DFT results

Task: estimate the r²SCAN+rVV10 result for a loss peak (mostly the Ge-H stretch of GeH bonded to Ge and two Si) in the infrared difference spectrum (after less before, reacting groups only, field normal to the surface, 20 cm-1 line width) of the step Cl* + H* → HCl(g) (at the two atoms of one dimer (Ge-Cl and Ge-H)) on otherwise clean Si(001)-2×1 (2.4 nm² cell) (remark: the product may have lower forms).
Answer: wave number (harmonic) 2097 cm-1

Task: estimate the PBEsol result for the band of the symmetric N-H stretch of NH2 bonded to Si (2 modes per cell) at the reacting site after the step N-H* + Hf(NMe2)4 → N-Hf(NMe2)3* + HNMe2 on β-phase Si3N4 (0001) surface with areal densities of 6.0 NH2/nm² and 6.0 NH/nm² (1.5 nm² cell) (remark: such values missed their lab check in r2SCAN+rVV10; the product may have lower forms).
Answer: intensity-weighted band center in the harmonic approximation 3394 cm-1